## Bi1 F6 Fr2 (P-3m1)
r²SCAN results
francium electric field gradient (Vzz): -2.65 ×10²¹ V/m²
Fr quadrupolar asymmetry parameter ηQ: 0.00
bismuth electric field gradient (Vzz): 9.02 ×10²¹ V/m²
Bi quadrupolar asymmetry parameter ηQ: 0.00
magnitude of the Bi quadrupole coupling constant: 92.1 MHz
highest NQR transition frequency for Bi: 15.3 MHz

## Cs2USBr5 (I4mm)
r2SCAN+U results
cesium electric field gradient (Vzz): -1.32 ×10²¹ V/m²
Cs quadrupolar asymmetry parameter ηQ: 0.21
magnitude of the Cs quadrupole coupling constant: 0.110 MHz
highest NQR transition frequency for Cs: 0.023 MHz
sulfur electric field gradient (Vzz): -1.05 ×10²¹ V/m²
S quadrupolar asymmetry parameter ηQ: 0.00

## Ba1 Co1 Er2 O5 (Immm)
r2SCAN+U results
barium electric field gradient (Vzz): -10.2 ×10²¹ V/m²
Ba quadrupolar asymmetry parameter ηQ: 0.42
magnitude of the Ba quadrupole coupling constant: 58.5 MHz
highest NQR transition frequency for Ba: 30.1 MHz
cobalt electric field gradient (Vzz): 13.5 ×10²¹ V/m²
Co quadrupolar asymmetry parameter ηQ: 0.16

## Al2 Br8 Ga1 In1 (P-3m1)
r2SCAN+rVV10 results
indium electric field gradient (Vzz): -3.49 ×10²¹ V/m²
In quadrupolar asymmetry parameter ηQ: 0.00
magnitude of the In quadrupole coupling constant: 65.1 MHz
highest NQR transition frequency for In: 10.8 MHz
gallium electric field gradient (Vzz): -0.82 ×10²¹ V/m²
Ga quadrupolar asymmetry parameter ηQ: 0.00

## Cu1 In1 Te3 Ti1 (Cmcm)
r2SCAN+rVV10 results
copper electric field gradient (Vzz): 0.27 ×10²¹ V/m²
Cu quadrupolar asymmetry parameter ηQ: 0.36
magnitude of the Cu quadrupole coupling constant: 1.43 MHz
highest NQR transition frequency for Cu: 0.729 MHz
indium electric field gradient (Vzz): -0.79 ×10²¹ V/m²
In quadrupolar asymmetry parameter ηQ: 0.01

## YPdPt2Si2 (P-3m1)
r²SCAN results
silicon electric field gradient (Vzz): 4.24 ×10²¹ V/m²
Si quadrupolar asymmetry parameter ηQ: 0.00

## Rh2VAl (I4/mmm)
r²SCAN results
aluminum electric field gradient (Vzz): 0.11 ×10²¹ V/m²
Al quadrupolar asymmetry parameter ηQ: 0.00
magnitude of the Al quadrupole coupling constant: 0.405 MHz
highest NQR transition frequency for Al: 0.121 MHz

## Cu2 Na2 S4 Zr1 (C2/m)
r²SCAN results
sodium electric field gradient (Vzz): -0.42 ×10²¹ V/m²
Na quadrupolar asymmetry parameter ηQ: 1
magnitude of the Na quadrupole coupling constant: 1.05 MHz
highest NQR transition frequency for Na: 0.607 MHz
copper electric field gradient (Vzz): 1.81 ×10²¹ V/m²
Cu quadrupolar asymmetry parameter ηQ: 0.33

## LaScRuO6 (P312)
r²SCAN results
oxygen electric field gradient (Vzz): 4.71 ×10²¹ V/m²
O quadrupolar asymmetry parameter ηQ: 0.48
magnitude of the O quadrupole coupling constant: 2.92 MHz
highest NQR transition frequency for O: 0.840 MHz

## Ce2O(PO4)2 (Cmce)
r²SCAN results
cerium electric field gradient (Vzz): -11.1 ×10²¹ V/m²
Ce quadrupolar asymmetry parameter ηQ: 0.19
phosphorus electric field gradient (Vzz): 1.75 ×10²¹ V/m²
P quadrupolar asymmetry parameter ηQ: 0.58

## As1 Ca1 F5 (P2₁/c)
r²SCAN results
calcium electric field gradient (Vzz): -5.22 ×10²¹ V/m²
Ca quadrupolar asymmetry parameter ηQ: 0.40
magnitude of the Ca quadrupole coupling constant: 5.15 MHz
highest NQR transition frequency for Ca: 1.09 MHz
arsenic electric field gradient (Vzz): -24.2 ×10²¹ V/m²
As quadrupolar asymmetry parameter ηQ: 0.12

## Cs2 Mg3 Te4 (Ibam)
r2SCAN+rVV10 results
cesium electric field gradient (Vzz): 1.82 ×10²¹ V/m²
Cs quadrupolar asymmetry parameter ηQ: 0.08
magnitude of the Cs quadrupole coupling constant: 0.151 MHz
highest NQR transition frequency for Cs: 0.032 MHz
tellurium electric field gradient (Vzz): -8.23 ×10²¹ V/m²
Te quadrupolar asymmetry parameter ηQ: 0.38

## Mn4 Rh1 Zr5 (P4/mmm)
r²SCAN results
rhodium electric field gradient (Vzz): -4.23 ×10²¹ V/m²
Rh quadrupolar asymmetry parameter ηQ: 0.00

## ordered Hf₀.₈Ti₀.₂Rh (P4/mmm)
r²SCAN results
titanium electric field gradient (Vzz): 0.25 ×10²¹ V/m²
Ti quadrupolar asymmetry parameter ηQ: 0.00
magnitude of the Ti quadrupole coupling constant: 1.49 MHz
highest NQR transition frequency for Ti: 0.320 MHz

## K2TaPN4 (I-4)
r²SCAN results
tantalum electric field gradient (Vzz): 1.02 ×10²¹ V/m²
Ta quadrupolar asymmetry parameter ηQ: 0.00
magnitude of the Ta quadrupole coupling constant: 77.9 MHz
highest NQR transition frequency for Ta: 16.7 MHz
phosphorus electric field gradient (Vzz): 0.041 ×10²¹ V/m²
P quadrupolar asymmetry parameter ηQ: 0.00

## CuGeO3 (C2/m)
r2SCAN+U+rVV10 results
copper electric field gradient (Vzz): -15.2 ×10²¹ V/m²
Cu quadrupolar asymmetry parameter ηQ: 0.12
magnitude of the Cu quadrupole coupling constant: 81.0 MHz
highest NQR transition frequency for Cu: 40.6 MHz
germanium electric field gradient (Vzz): 3.30 ×10²¹ V/m²
Ge quadrupolar asymmetry parameter ηQ: 0.54

## Ir3 Y3 Zn1 (Cmcm)
r²SCAN results
zinc electric field gradient (Vzz): 10.5 ×10²¹ V/m²
Zn quadrupolar asymmetry parameter ηQ: 0.43
magnitude of the Zn quadrupole coupling constant: 30.9 MHz
highest NQR transition frequency for Zn: 8.95 MHz

## Y1 Zr3 (Pmmn)
r²SCAN results
yttrium electric field gradient (Vzz): 5.22 ×10²¹ V/m²
Y quadrupolar asymmetry parameter ηQ: 0.07

## Ag1 As1 Pb1 Te3 (P2₁/m)
r2SCAN+rVV10 results
silver electric field gradient (Vzz): -2.18 ×10²¹ V/m²
Ag quadrupolar asymmetry parameter ηQ: 0.56
lead electric field gradient (Vzz): 18.5 ×10²¹ V/m²
Pb quadrupolar asymmetry parameter ηQ: 0.10
arsenic electric field gradient (Vzz): -4.34 ×10²¹ V/m²
As quadrupolar asymmetry parameter ηQ: 0.60

## Ca5Zn2Sn (I4/mcm)
r²SCAN results
zinc electric field gradient (Vzz): -2.02 ×10²¹ V/m²
Zn quadrupolar asymmetry parameter ηQ: 0.05
magnitude of the Zn quadrupole coupling constant: 5.95 MHz
highest NQR transition frequency for Zn: 1.78 MHz
tin electric field gradient (Vzz): 2.85 ×10²¹ V/m²
Sn quadrupolar asymmetry parameter ηQ: 0.00

## Na2 O6 Si2 Zn1 (C2/c)
r²SCAN results
sodium electric field gradient (Vzz): 1.73 ×10²¹ V/m²
Na quadrupolar asymmetry parameter ηQ: 0.82
magnitude of the Na quadrupole coupling constant: 4.34 MHz
highest NQR transition frequency for Na: 2.40 MHz
zinc electric field gradient (Vzz): 4.21 ×10²¹ V/m²
Zn quadrupolar asymmetry parameter ηQ: 0.32

## In2 La3 Mg3 Pd1 (P-62m)
r²SCAN results
indium electric field gradient (Vzz): -9.54 ×10²¹ V/m²
In quadrupolar asymmetry parameter ηQ: 0.00
magnitude of the In quadrupole coupling constant: 178 MHz
highest NQR transition frequency for In: 29.7 MHz

## Cr1 Fe7 (Fm-3m)
r²SCAN results
chromium electric field gradient (Vzz): 0.00 ×10²¹ V/m²

## Au1 Mg11 Sr1 (C2/m)
r²SCAN results
strontium electric field gradient (Vzz): 1.24 ×10²¹ V/m²
Sr quadrupolar asymmetry parameter ηQ: 0.02
magnitude of the Sr quadrupole coupling constant: 9.15 MHz
highest NQR transition frequency for Sr: 1.52 MHz

## Br6 Fr2 Th1 (Fm-3m)
r2SCAN+rVV10 results
francium electric field gradient (Vzz): 0.00 ×10²¹ V/m²
thorium electric field gradient (Vzz): 0.00 ×10²¹ V/m²
bromine electric field gradient (Vzz): 2.60 ×10²¹ V/m²
Br quadrupolar asymmetry parameter ηQ: 0.00
magnitude of the Br quadrupole coupling constant: 19.4 MHz
highest NQR transition frequency for Br: 9.72 MHz

## Cr1 Cu1 K2 Se4 (Fddd)
r2SCAN+rVV10 results
potassium electric field gradient (Vzz): 0.60 ×10²¹ V/m²
K quadrupolar asymmetry parameter ηQ: 0.13
magnitude of the K quadrupole coupling constant: 0.879 MHz
highest NQR transition frequency for K: 0.441 MHz
copper electric field gradient (Vzz): -2.74 ×10²¹ V/m²
Cu quadrupolar asymmetry parameter ηQ: 0.28

## Al1 Ru4 Ti3 (R-3m)
r²SCAN results
aluminum electric field gradient (Vzz): -0.05 ×10²¹ V/m²
Al quadrupolar asymmetry parameter ηQ: 0.00
magnitude of the Al quadrupole coupling constant: 0.172 MHz
highest NQR transition frequency for Al: 0.052 MHz

## SrRuIn4 (Cmcm)
r²SCAN results
strontium electric field gradient (Vzz): 3.99 ×10²¹ V/m²
Sr quadrupolar asymmetry parameter ηQ: 0.21
magnitude of the Sr quadrupole coupling constant: 29.5 MHz
highest NQR transition frequency for Sr: 4.89 MHz
ruthenium electric field gradient (Vzz): -3.33 ×10²¹ V/m²
Ru quadrupolar asymmetry parameter ηQ: 0.44

## I5 Po1 Ra4 (Immm)
r2SCAN+rVV10 results
polonium electric field gradient (Vzz): 17.2 ×10²¹ V/m²
Po quadrupolar asymmetry parameter ηQ: 0.75

## CaZnFe(AsO4)2(O2) (P-1)
r2SCAN+U results
calcium electric field gradient (Vzz): -6.01 ×10²¹ V/m²
Ca quadrupolar asymmetry parameter ηQ: 0.47
magnitude of the Ca quadrupole coupling constant: 5.93 MHz
highest NQR transition frequency for Ca: 1.24 MHz
zinc electric field gradient (Vzz): 9.11 ×10²¹ V/m²
Zn quadrupolar asymmetry parameter ηQ: 0.97

## Mg1 Rh2 Y1 (P4/mmm)
r²SCAN results
rhodium electric field gradient (Vzz): 0.48 ×10²¹ V/m²
Rh quadrupolar asymmetry parameter ηQ: 0.00

## CsLiTcBr6 (P312)
r2SCAN+rVV10 results
cesium electric field gradient (Vzz): -7.05 ×10²¹ V/m²
Cs quadrupolar asymmetry parameter ηQ: 0.00
magnitude of the Cs quadrupole coupling constant: 0.584 MHz
highest NQR transition frequency for Cs: 0.125 MHz
lithium electric field gradient (Vzz): 0.01 ×10²¹ V/m²
Li quadrupolar asymmetry parameter ηQ: 0.03